At the rev-vdW-DF2 level, the Rh<sub>3</sub>Si (101) surface (space group I4/mcm, #140) (10.8-Å-thick slab) shows a WF of 5.20 eV. According to SevenNet-0 (machine-learned potential), MgRb<sub>2</sub>HF<sub>3</sub> (space group Immm, #71) (remark: without LO-TO splitting) has a highest optical phonon frequency at Γ of 1025 cm⁻¹. According to PBEsol+D3(BJ), a Cu substitutional on Cd (Cu<sub>Cd</sub>) (site 4 of 4) in HgCd<sub>4</sub>SeTe<sub>4</sub> (space group P1, #1) (1-in-12 replacement) (remark: doubtful: it includes the strain energy of another functional's geometry) has a substitutional energy of 0.99 eV. At the DFT-HSE06 level, AuAl (space group P4/nmm) shows a DOS within ~0.2 eV of E<sub>F</sub> of 0.247 states/eV per atom and a ⟨v<sub>F</sub>⟩ of 9.630 10⁵ m/s. At the PET-OMat-S (machine-learned potential) level, the Co<sub>4</sub>Rh (001) surface (space group I4/mmm, #139) (8.7-Å-thick slab) shows a surface energy σ of 2.61 J/m^2. At the DFT-r2SCAN level, Pb<sub>2</sub>HgBr<sub>4</sub> (space group C2/m, #12) shows a mean atomic volume of 38.9 Å³/atom. According to DFT-HSE06, a (010) film of SrAu2AgGe (about 9 Å thick ({100} on the underlying tetragonal axes)) has a DOS within ~0.2 eV of E<sub>F</sub> of 0.352 states/eV per atom. According to DFT-HSE06, Mg4As3P5 (space group P1) has an alloy formation enthalpy from the Pna21 parent compounds MgP<sub>2</sub> and MgAs<sub>2</sub> of 19.29 meV/atom. According to r²SCAN0, In3Al3N5P (space group Cm) has a computed widest band gap in the vicinity of the Fermi level of 1.043 eV and a computed ε(lowest unoccupied) − ε(highest occupied) of 1.043 eV. According to DFT-PBEsol, the SnHf<sub>5</sub>Sb<sub>2</sub> (101) surface (space group I4/mcm, #140) (5.0-Å-thick slab) has a WF of 4.28 eV. According to DFT-PBEsol, the (10-10) surface of Sc3IrO (space group R-3c) (3.5 Å film) has a WF of 2.93 eV. At the DFT-r2SCAN level, AlTi<sub>3</sub>C (space group C2/m, #12) shows a unit cell dimension a of 5.893 Å, a unit-cell edge length b of 5.894 Å and a c-axis length of 4.167 Å. At the DFT-r2SCAN level, the (100) surface of Ag3In (space group I4/mmm) (8.3 Å film) (remark: doubtful) shows a DOS within ~0.2 eV of E<sub>F</sub> of 0.305 states/eV per atom. At the DFT-r2SCAN level, the In<sub>5</sub>As<sub>2</sub>Sb<sub>3</sub> (100) surface (space group Imm2, #44) (9.0-Å-thick slab) shows a surface energy σ of 0.47 J/m^2. According to mBEEF, Ba<sub>2</sub>As<sub>5</sub>P (space group Cm, #8) has a formation energy of -0.76 eV per atom. According to DFT-HSE06, the GaAgSc (10-10) surface (space group P-62m, #189) (19.2-Å-thick slab) (remark: doubtful) has a DOS within ~0.2 eV of E<sub>F</sub> of 0.346 states/eV per atom.